[r²SCAN+rVV10] Cs2TeO4 (Pnma): magnetic moment = 0.00 Bohr magnetons per atom
[r²SCAN+rVV10] BiO₂ (Pna2₁): magnetic moment = 0.00 Bohr magnetons per atom
[DFT (r2SCAN)] Al₁₇V₅ (I4/mmm): magnetic moment = 0.00 Bohr magnetons per atom
[hybrid DFT (HSE06)] VCrO₃ (R3̄): magnetic moment = 0.00 Bohr magnetons per atom
[DFT (r2SCAN)] high-temperature BaSiO₃: magnetic moment = 0.00 Bohr magnetons per atom
[r²SCAN+D4] skippenite (Bi₂TeSe₂): magnetic moment = 0.00 Bohr magnetons per atom
[DFT (r2SCAN)] K5BaPd9Se12 (Fmm2): magnetic moment = 0.00 Bohr magnetons per atom
[DFT (r2SCAN)] V₂BiYO₈ (I4̄m2): magnetic moment = 0.00 Bohr magnetons per atom